Simulation summary

Q: What does DFT (PBEsol) give for a neutral O vacancy (next to 1 Ru) in LiBa3Ru2O9 (P-3m1) (30-atom cell)?
A: The mean density of states in a window of roughly ±0.4 eV centred on E_F is 0.633 states/eV per atom.

Task: estimate the HSE06 hybrid DFT result for Sc2TeSe (P4/mmm, no. 123).
Answer: mean density of states in a window of roughly ±0.4 eV centred on E_F 0.538 states/eV per atom

Q: What does SCAN+rVV10 give for Sc3Hf3MnTeSe (P-6, no. 174)?
A: The mean density of states in a window of roughly ±0.4 eV centred on E_F is 0.751 states/eV per atom, the spin polarization around the Fermi energy is -2.37 % and the maximum spin magnetic moment on a single atom is 1.922 μB.

Task: estimate the AM05 result for TaIr7 (Fm-3m).
Answer: mean density of states in a window of roughly ±0.4 eV centred on E_F 0.757 states/eV per atom

Q: What does DFT (PBEsol) give for ScFeCo2Sb2 (Pmn21)?
A: The mean density of states in a window of roughly ±0.4 eV centred on E_F is 0.507 states/eV per atom, the spin polarization around the Fermi energy is 39.93 %, the polycrystalline shear modulus in the Voigt-Reuss-Hill approximation is 59.21 GPa, the Young's modulus (Voigt–Reuss–Hill average) is 154.7 GPa, the maximum spin magnetic moment on a single atom is 2.696 μB and the polycrystalline Poisson's ratio ν (Hill average) is 0.306.

Q: What does rev-vdW-DF2 give for a W atom occupying a Pd lattice site in delta-Pd2Al3 (1 out of 18)?
A: The mean density of states in a window of roughly ±0.4 eV centred on E_F is 0.324 states/eV per atom.

Q: What does SG4 give for Si6C5Ge (Pm, no. 6)?
A: The mean density of states in a window of roughly ±0.4 eV centred on E_F is 0.088 states/eV per atom.

Task: estimate the MS-PBEl result for a Ta atom occupying a Zr lattice site (site 2 of 2) in ScHfZr2 (Pnma, no. 62) (1 out of 16).
Answer: mean density of states in a window of roughly ±0.4 eV centred on E_F 0.956 states/eV per atom

Task: estimate the HSEsol result for a neutral vacancy on the Ir sublattice (11-fold site) in HfIr6Si4 (P-6m2, no. 187) (cell size N_atoms = 33).
Answer: mean density of states in a window of roughly ±0.4 eV centred on E_F 0.228 states/eV per atom

Task: estimate the DFT-LDA result for SnBi2As (C2/m).
Answer: mean density of states in a window of roughly ±0.4 eV centred on E_F 0.542 states/eV per atom

Task: estimate the PBEsol+D3(BJ) result for CaAg3Ga2 (P6/mmm, no. 191).
Answer: mean density of states in a window of roughly ±0.4 eV centred on E_F 0.397 states/eV per atom

Q: What does DFT (PBEsol) give for a vanadium atom occupying a Ta lattice site in A15 Ta3Sn (1 out of 24)?
A: The mean density of states in a window of roughly ±0.4 eV centred on E_F is 1.005 states/eV per atom.